Crystal; Symmetry; Case; Method; Remark; ΔE relative to the I4mm configuration [meV per atom]
yttrium scandium indium nitride (YSc2In2N5); I4/mmm, No. 139; -; DFT-PBEsol; doubtful: it includes the strain energy of another functional's geometry; -10.39
lead zirconium titanium oxide (Pb2ZrTiO6); P4mm, No. 99; P4mm order with 33% unlike pairs; DFT-PBE; -; 3.774
strontium lanthanum copper oxide (SrLaCuO4); Cmcm, No. 63; -; WC; doubtful: it includes the strain energy of another functional's geometry; 3.166
lanthanum bismuth antimonide (La4BiSb); Cmmm, No. 65; -; DFT-PBEsol; doubtful: it includes the strain energy of another functional's geometry; 1.581
lead hafnium tin oxide (Pb2HfSnO6); P4mm, No. 99; P4mm order with 67% unlike pairs; revTPSS; doubtful: it includes the strain energy of another functional's geometry; 5.849
strontium yttrium cobalt oxide (SrYCoO4); Cmmm, No. 65; Amm2 order with 67% unlike pairs; vdW-DF-cx; doubtful: it includes the strain energy of another functional's geometry; 17.99
molybdenum tungsten oxide (MoWO5); Cmcm, No. 63; -; DFT-PBE; doubtful: it includes the strain energy of another functional's geometry; -4.623
strontium bismuth antimonide (Sr4BiSb); Cmcm, No. 63; -; DFT-PBEsol; -; 0.633
strontium lead titanium oxide (SrPbTi2O6); P4mm, No. 99; P4mm order with 33% unlike pairs; hybrid DFT (HSE06); doubtful: it includes the strain energy of another functional's geometry; 5.112
YScInN3; Cmmm; -; DFT (r2SCAN); doubtful: it includes the strain energy of another functional's geometry; 7.113